Computed values

When a surface Rh atom (bonded to 9 Rh, and to C and Ga of the adsorbate; 0.2 Å above the adsorbate-free surface's top heavy atom) beside reacted GaEt3 (split into C2H5Ga (on Rh) and 2 × C2H5 (on Rh)) on clean (111) surface of rhodium (surface coverage 1.01 nm⁻²) is calculated with r2SCAN on r2SCAN+rVV10 geometries (remark: other products may be lower), the Q_Bader of Rh (ground state) is -0.02 e and the atoms-in-molecules (AIM) charge on Rh with the core vacancy present and its charge counted is -0.12 e.
We ran CCSD(T)//ωB97X-D3(BJ) on gaseous ZnCl(NEtMe) (name: chloro(ethylmethylamido)zinc) (remark: not checked against measurements) and found that its IE_v is 8.08 eV, its IE_ad is 7.89 eV, its adiabatic electron affinity (AEA) is 0.45 eV and its negative-ion vertical detachment energy is 1.84 eV.
We ran r2SCAN+rVV10//rev-vdW-DF2 on AlBrCl3* → AlCl3* + Br* on Al/Sc-terminated Al3Sc(111) (remark: this method puts whole depositions too far uphill) and found that its ΔrE for separately adsorbed species is -0.70 eV.
We ran HSE06-D3(BJ)//r2SCAN+rVV10 on the etch step (*Ge)2(*GeCl)SiCl + Cl(g) → (*Ge)2SiCl2 + *GeCl• (Cl• breaking the Si-Ge dimer bond, from the Si side; Ge in place of three of the site's Si neighbours) on Cl-terminated Si(100)-(2×1), one Cl per dimer atom (1.18 nm² surface cell) (remark: this method missed its lab check on barriers; its electronic state is in doubt; other bonds change too; semilocal DFT tends to lower or remove radicals' barriers; the etchant has already bound at the start; the saddle covers only part of the step; the saddle may be that of another motion) and found that its activation energy of the reverse reaction is 0.96 eV.
We ran PBE0-D3(BJ)/SMD//B3LYP-D4 on HF attack on an InCl₂(H₂O)-AsH₂ cluster representing InAs with In–As bond rupture in aqueous medium (microsolvated by 3 extra waters, 1 mol/L etchant, metal binds the entering ligand first) (remark: this method missed its lab check; includes the metal's uptake of water; the metal may hold too few waters) and found that its relative Gibbs energy of the pre-reactive complex (25 °C, separated reactants as zero) is 8.7 kJ/mol, its ΔG‡(TS1) vs. separated reactants (In–F formation + H transfer, 25 °C) is 30.3 kJ/mol, its G(first intermediate) − G(separated reactants) at 25 °C (intermediate with the bond intact and a new non-water group on the metal) is 9.2 kJ/mol, its Gibbs free energy of the second transition state (H transfer) relative to the separated reactants at 25 °C is 59.0 kJ/mol, its relative Gibbs energy ΔG of INT2 (bond uncleaved, incoming non-water group bound to the metal, 25 °C, separated reactants as zero) is 32.7 kJ/mol and its free energy of the product complex with respect to the isolated reactants at 25 °C is 45.0 kJ/mol.
When the reaction Ru(cymene)(chd·H)* + H2 → Ru(chd·H)(H2)* + cymene (with further changes of bonds) on methylated amorphous SiO2 (a model of SiOCH), with 2.8 Si-CH3 and 1.4 OH per nm², carrying the product of O-H* + Ru(cymene)(chd) → O-Ru(cymene)(chd·H)* (1.45 nm² supercell) is calculated with optB88-vdW//r2SCAN+rVV10 (remark: not checked against measurements; a lower path may exist; one patch of a glass that a learned potential made; the slab may have a lower form), the surface reaction barrier starting from the adsorbed state is 1.24 eV and the transition-state energy relative to the separated reactants is 1.13 eV.
We ran LC-ωPBE-D3(BJ)/SMD//B3LYP-D4 with no outer waters on the binding of the H₂PO₄⁻ anion to [Sn(H₂O)₅]²⁺ yielding [Sn(H₂PO₄)(H₂O)₄]⁺ + H₂O in water (ligand, in any protonation state: phosphate) (remark: the same calculation in ωB97M-V/SMD missed its lab check; the method's mean absolute error on like measurements is 8.8 log units) and found that its log K for binding at 25 °C is 8.4.
We ran rev-vdW-DF2 on r2SCAN+rVV10 geometries on single Ti atom on suspended single-layer 1T-ZrS₂ with one V_S in the top face (remark: the same calculation in r2SCAN+rVV10 missed its lab check; may not be converged) and found that its ETS − E_free atom for penetration through the sheet is -3.51 eV and its ΔETS for passing through the sheet (ref. adatom on pristine sheet) is 1.66 eV.
When the elementary step SiCl₂OCH(CH₂N(CH₃)₂)(CH₃)* → dmap* + SiCl₂* on NiSi(111) with Ni/Si termination (dmap: 1-dimethylamino-2-propoxide) is calculated with rev-vdW-DF2, the length of the breaking O-Si bond in the transition state is 2.24 Å, the magnitude of the imaginary vibrational wavenumber at the saddle point, slab kept rigid is 167 cm-1, the net QTAIM charge on the adsorbate in the transition state is -0.58 e and the ZPE correction to the forward barrier is -0.01 eV.
We ran r2SCAN meta-GGA on oxygen replacing arsenic paired with boron replacing gallium in zinc-blende GaAs (charge -1, atom: Ga with 1 O at 1.97 Å and 3 As at 2.42 to 2.55 Å, 2.0 Å from the defect) and found that its QTAIM atomic charge of Ga in the ground state is 0.92 e and its change in Ga Bader charge relative to the perfect crystal is 0.25 e.
We ran r2SCAN on r2SCAN+rVV10 geometries on a free-standing (-101) film of 8 cation layers cut from monoclinic (P21/c) Hf0.5Zr0.5O2 (Hf and Zr in alternate planes, with 1 × (O added as a peroxide) on each face per 35 Å² cell) (remark: not checked against measurements) and found that its surface energy σ (mean of both faces, relative to the crystal and free O2 at 0 K) is 1.59 J/m^2, its energy measured from the monoclinic (P21/c) bulk and a reservoir of free O₂ at 0 K is 434.9 meV per cation, its ΔE_rxn for bare film + O₂ → surface peroxide, per O added (negative if exothermic) is 0.138 eV and its magnitude of the vacuum-level offset between the two faces is 1.18 eV.
We ran r2SCAN+rVV10 on single copper adatom on suspended monolayer TiS₂ (1T polytype) without defects (remark: this method missed its lab check) and found that its E_sheet + E_free atom − E_sheet+atom at the most stable site is 3.58 eV, its ETS − E_free atom for penetration through the sheet is -1.48 eV, its energy change on moving one Cu atom from the bulk to its most stable site is 0.56 eV and its formation energy of the pass-through transition state, referenced to bulk Cu is 2.65 eV.
When the splitting of CH₂NH* into CH₂* and NH* on the silicon-terminated (021) face of ZrSi₂ (c the shortest axis, b the longest) is calculated with rev-vdW-DF2 (remark: not checked against measurements), the ΔrE for separately adsorbed species is -0.97 eV.
We ran r2SCAN+rVV10 on zinc blende GaN doped with 33.3% La on the cation sites (unstressed, disorder represented by a single Ga₃₂La₁₆N₄₈ quasirandom cell) (remark: not checked against measurements) and found that its unit-cell edge length a is 4.823 Å.
We ran RPBE on H₂ adsorbed on the bare (110) facet of Mo (not dissociated, surface concentration 0.89E14 cm-2) (remark: at best metastable, as a reacted form is lower in r2SCAN+rVV10) and found that its d_min(H_ads-Mo_surf) is 1.92 Å.
When Rh on Hf's site in monoclinic HfO2 (P21/c) (net spin 1 μB at charge -2 and 0 μB at charge -3, in a metastable form at charge -2) is calculated with HISS (remark: this method missed its lab check), the charge-state transition level (-2/-3) referenced to the VBM is 5.02 eV and the charge-state transition level (-2/-3) under the CBM is 1.55 eV.
When monoclinic Hf₀.₅Zr₀.₅O₂, space group P21/c, with Te substituted on 12.5% of the cation sublattice (unstressed, disorder represented by a single Hf₁₄Zr₁₄Te₄O₆₄ quasirandom cell) is calculated with DFT (PBEsol), the mean static dielectric constant at fixed strain is 23.3, the smallest principal component of the clamped static dielectric tensor is 20.0, the intermediate principal value of the clamped static dielectric tensor is 24.0 and the ε_max^S (static, largest principal value) is 25.9.
We ran RPBE on rescaled r2SCAN geometries (VASP) on Hf substituting for Ru at an intrinsic stacking fault (ISF) on (111) in cubic Ru (Fm3̄m) (bulk site taken as the zero of energy) (remark: not checked against measurements) and found that its segregation energy in a hexagonally stacked layer 1.1 Å from the fault centre is 0.448 eV, its E_site at d = 3.2 Å from the fault center (cubic layer) is 0.087 eV and its E_site at d = 5.4 Å from the fault center (cubic layer) is -0.081 eV.
We ran PBE0-D3(BJ)/SMD//B3LYP-D4 on the splitting of the Ge-H bond of the SiGe model compound Ge(SiH₃)₃-H by the F⁻ anion in water (with 3 extra explicit water molecules and 1 M etchant, via a direct route with no adduct, other than the lowest route identified) (remark: this method missed its lab check; ωB97M-V's barriers for Ge and SiGe are far above those from measured etch rates) and found that its ΔG‡ at 25 °C (maximum rise in G from the reactants or any prior minimum) is 187.2 kJ/mol.
When an O atom (bonded to 3 In and 1 Ga; 2.89 Å from the defect) at an O vacancy holding one H (charge -1; as H on metal; the missing O was bonded to 2 In, 1 Ga and 1 Zn; nearest metals Ga at 1.9 Å, Zn at 1.9 Å, In at 2.1 Å, In at 2.3 Å and In at 3.7 Å) in amorphous InGaZnO_x (In/Ga/Zn molar ratio 3/1/2) is calculated with r2SCAN meta-GGA (remark: such values missed their lab check; a learned potential made the glass; metals trap two of the electrons, and in HSE06 such forms are almost never as stable as charge +1), the oxygen-17 quadrupolar coupling C_Q is 3.78 MHz and the quadrupolar asymmetry parameter ηQ is 0.25.
When V_O(2H) in amorphous InGaZnO₄ obtained with a 270 K/ps quench is calculated with DD-PBE0 (remark: a learned potential made the glass; not checked against measurements), the transition energy E(+2/0), standard deviation over sites is 0.13 eV and the SD of the (+2/0) CTL over sites, with any downhill hop taken in both charge states is 0.12 eV.
We ran RPBE//r2SCAN+rVV10 on the reaction InBr* + 2 F* → In vacancy + InF2Br(g) at a top In atom (originally bonded to 3 O and 3 F) on fluorine-terminated bixbyite-type In₂O₃(111) with a F surface density of 3.4 nm⁻² (1.78 nm² surface cell) (remark: not checked against measurements) and found that its E_des(etch product) is 3.36 eV.
We ran r2SCAN meta-GGA on an O vacancy with added F near the interface of amorphous Al2O3 on amorphous InGaZnO4 (6.4 Å into the amorphous InGaZnO4 from interface 1) (remark: one site in one model; the defect moves or rebonds away from this site; a lower structure may be missing; not checked against measurements) and found that its reaction energy for defect passivation using F₂ molecules as source or sink of atoms, Fermi level at the middle of the amorphous InGaZnO₄ band gap (exothermic negative) is -2.54 eV and its DFT reaction energy of HF passivation with 1/2 H₂ by-product, EF at mid-gap in amorphous InGaZnO₄ (negative values exothermic) is 0.27 eV.
We ran r2SCAN meta-GGA on O on As's site next to Si on Al's site in zinc-blende AlAs (F-43m) (charge +1, C3v symmetry) and found that its O–Al separation averaged over 3 neighbours of the defect's oxygen atom (64-site supercell, single-k-point sampling) is 1.917 Å, its Si–As separation averaged over 3 neighbours of the defect's silicon atom (64-site supercell, single-k-point sampling) is 2.372 Å and its net spin magnetic moment is 1 Bohr magnetons.
We ran optB88-vdW//rev-vdW-DF2 on the (101) surface of orthorhombic Rh₂Si (Pnma) (outer planes as cut: Rh/Rh/Rh/Si at depths of 0.0/0.2/0.4/0.7 Å, number 1 by rising energy of 2 such terminations, which differ deeper down, axes: 5.5 × 3.9 × 7.4 Å) (remark: not checked against measurements) and found that its surface energy σ (at mid-range chemical potentials) is 2.52 J/m^2.
When the oxygen vacancy paired with aluminum replacing zirconium in monoclinic ZrO₂ (charge +1, on the O site with 3 Zr at 2.05 to 2.16 Å, atom: Al with 5 O at 1.82 to 2.02 Å, part of the defect) is calculated with r2SCAN ΔSCF (remark: such values missed their lab check, which had only other elements), the Al 2p core-level shift with respect to Al_Zr in the -1 charge state is 0.33 eV, the Al 2p initial-state CLS vs. Al_Zr (q = -1) is 0.31 eV and the final-state component of the Al 2p CLS (vs. Al_Zr with q = -1) is 0.02 eV.
When a shorted capacitor of polar (Pca21) ZrO2 (111) between W-ended WN(0001) electrodes (6 cation planes thick, NiAs-type WN strained to fit the film, abrupt single-domain model, polarization counted from cubic fluorite, at the interface that the polarization points away from) is calculated with r2SCAN+rVV10 (remark: not checked against measurements), the areal density of O(film)–W(electrode) contacts is 15.3 per nm², the smallest interatomic separation between film-side O and electrode-side W is 1.98 Å, the mean contact distance d(O_film–W_electrode) is 2.18 Å, the areal density of Zr(film)–W(electrode) contacts is 32.8 per nm², the smallest interatomic separation between film-side Zr and electrode-side W is 3.00 Å and the mean contact distance d(Zr_film–W_electrode) is 3.42 Å.
We ran rev-vdW-DF2 with HSE06 band edges on aluminum replacing copper in cubic Cu₂O (Pn3̄m) (Δμi = 0 for all elements, relative to the elemental phases) (remark: not checked against measurements) and found that its formation energy (EF = Eg/2) is -0.98 eV and its stable charge state q at midgap EF is 1 e.
We ran r2SCAN+rVV10 on the reaction Ti* + TaCl5(g) → [1 Ta in Ti's place, with 1 Cl adsorbed]* + TiCl4(g) at a top Ti atom (originally bonded to 5 O) on (110)-oriented rutile TiO₂ with a bare surface (1.15 nm² surface cell) (remark: not checked against measurements; sensitive to the slab's thickness) and found that its energy change of the conversion reaction is -1.06 eV.
When surface-bound Ir(c-C(CHCH₃)CHCHCHCH) on Ir (211) is calculated with RPBE//rev-vdW-DF2 (remark: the same calculation in rev-vdW-DF2 missed its lab check), the formation energy with Ir(s), CH₄(g) and H₂(g) as reference states is 6.85 eV.
We ran r2SCAN with semicore states on an O atom (bonded to 2 In, 1 Ga and 2 Zn at 1.96 to 2.50 Å) in amorphous InGaZnO_x (In/Ga/Zn molar ratio 4/2/3) (undefected host, quenched structure no. 6) (remark: such values missed their lab check; a learned potential made the glass) and found that its oxygen-17 quadrupolar coupling C_Q is -2.36 MHz.
When the gas-phase dissociation MoCp(OH) → Mo(OH) + Cp is calculated with ωB97M-V//ωB97X-D3(BJ) (remark: not checked against measurements), the BDE at 0 K is 4.10 eV.